[r²SCAN+rVV10] otherwise clean Si(001)-2×1, strained by −3.0% in its plane, reaction SiH2* → SiH* + H* (decomposition of an adsorbed fragment; the group's H moves to a surface Si atom that is two bonds from its site) bridging the two atoms of one dimer (Si and Si), 2.22 nm² cell: H-Si distance at the transition state (a bond that the reaction forms) = 1.66 Å, Si-H distance at the transition state (a bond that the reaction breaks) = 2.05 Å, lower bound on the transition state's imaginary frequency = 790 cm-1